compound, system, method, remark, result
Si3N4(0001) (β phase) covered by NH2 at 6.0 per nm² and NH at 6.0 per nm², "etch step (*N)SiF3 + HCOOH(g) → *NH + SiF3(OCHO)(g) (HCOOH breaking the last Si-N back bond; once the site has reacted with 2 HF), 1.50 nm² slab cell", transition-state theory on HSE06-D3(BJ)//r²SCAN+rVV10, r2SCAN+rVV10 missed its lab check on barriers, "log10 of the rate of crossing the barrier in s⁻¹ (from the gas at 1 Torr, per free site, 250 °C) -1.9; log10 of the rate of crossing the barrier in s⁻¹ (from the gas at 1 Torr, per free site, 600 °C) -1.0; log10 of the rate constant of crossing the barrier in s⁻¹ (from the adsorbed state, 25 °C) -3.5; log10 of the rate constant of crossing the barrier in s⁻¹ (from the adsorbed state, 250 °C) 2.7; log10 of the rate constant of crossing the barrier in s⁻¹ (from the adsorbed state, 600 °C) 6.1"
otherwise H-passivated Si(001)-2×1 surface, "reaction Si2H6(g) → SiH3* + SiH3* (dissociative adsorption; SiH3 goes to the Ge atom and SiH3 to the Si atom) at neighbouring atoms of two dimers in one row (bare Si and bare Ge), in-plane supercell area 2.36 nm²", transition-state theory on rev-vdW-DF2//r²SCAN+rVV10, r2SCAN+rVV10 missed its lab check on barriers, "log10 of the rate of crossing the barrier in s⁻¹ (from the gas at 1 Torr, per free site, 400 °C) 3.3; log10 of the rate of crossing the barrier in s⁻¹ (from the gas at 1 Torr, per free site, 600 °C) 3.0; log10 of the rate of crossing the barrier in s⁻¹ (from the gas at 1 Torr, per free site, 800 °C) 2.8; log10 of the rate of crossing the barrier in s⁻¹ (from the gas at 1 Torr, per free site, 1000 °C) 2.7; log10 of the rate constant of crossing the barrier in s⁻¹ (from the adsorbed state, 400 °C) 9.1; log10 of the rate constant of crossing the barrier in s⁻¹ (from the adsorbed state, 600 °C) 9.8"